First-principles data

Within DFT-r2SCAN, the rhodium telluride Rh3Te4 (C2/m, #12) is found to have a mean radius of the first coordination shell around the rhodium site of 2.910 Å.